formula, space group, functional, result
orthorhombic Rh6Ga5Ge, "Cmmm, orthorhombic", DFT (r2SCAN), average Rh Bader charge -0.62 e; average Ga Bader charge 0.65 e; average Ge Bader charge 0.44 e
triclinic C24H20N4O4, "P-1, triclinic", r2SCAN+rVV10, average C Bader charge 0.29 e; average H Bader charge 0.18 e; average O Bader charge -1.27 e; average N Bader charge -1.37 e
orthorhombic CeCu2Al5, "Immm, orthorhombic", DFT (r2SCAN), average Ce Bader charge 1.38 e; average Cu Bader charge -2.86 e; average Al Bader charge 0.87 e
hexagonal TiVGeC, "P63mc, hexagonal", DFT (r2SCAN), average Ti Bader charge 1.51 e; average V Bader charge 1.29 e; average Ge Bader charge -0.90 e; average C Bader charge -1.90 e
orthorhombic Ca3PbH2, "Cmcm, orthorhombic", DFT (r2SCAN), average Ca Bader charge 1.38 e; average Pb Bader charge -2.52 e; average H Bader charge -0.80 e
monoclinic CrTiVS4, "Cm, monoclinic", DFT (r2SCAN), average Cr Bader charge 1.36 e; average Ti Bader charge 1.70 e; average V Bader charge 1.36 e; average S Bader charge -1.10 e
tetragonal La2PdAu3As4, "P-4m2, tetragonal", DFT (r2SCAN), average La Bader charge 1.70 e; average Pd Bader charge -0.39 e; average Au Bader charge -0.60 e; average As Bader charge -0.30 e
C7H12Cl6N6O6, C2, r2SCAN+rVV10, average C Bader charge 1.41 e; average H Bader charge 0.56 e; average O Bader charge -1.25 e; average N Bader charge -1.34 e; average Cl Bader charge -0.17 e
rhombohedral Sc8Si3Te4S, "R-3m, rhombohedral", DFT (r2SCAN), average Sc Bader charge 1.59 e; average Si Bader charge -1.99 e; average Te Bader charge -1.31 e; average S Bader charge -1.55 e
3R-zirconium(II) chloride, -, r2SCAN+rVV10, average Zr Bader charge 1.44 e; average Cl Bader charge -0.72 e
rhombohedral BaCaNiZn, "R3m, rhombohedral", r2SCAN+rVV10, average Ba Bader charge 0.85 e; average Ca Bader charge 0.94 e; average Ni Bader charge -1.15 e; average Zn Bader charge -0.65 e
monoclinic Cs3GeSe3, "C2/c, monoclinic", r2SCAN+rVV10, average Cs Bader charge 0.78 e; average Ge Bader charge 0.78 e; average Se Bader charge -1.04 e
NbAl, P21/m, DFT (r2SCAN), average Nb Bader charge 0.02 e; average Al Bader charge -0.02 e
orthorhombic CsHgPuS3, "Cmcm, orthorhombic", r2SCAN+rVV10, average Cs Bader charge 0.83 e; average Hg Bader charge 0.39 e; average Pu Bader charge 1.81 e; average S Bader charge -1.01 e
hexagonal AgNbSe2, "P63/mmc, hexagonal", DFT (r2SCAN), average Ag Bader charge 0.24 e; average Nb Bader charge 1.37 e; average Se Bader charge -0.81 e
Ca2MnP2, Ibam, DFT (r2SCAN), average Ca Bader charge 1.43 e; average Mn Bader charge 0.73 e; average P Bader charge -1.80 e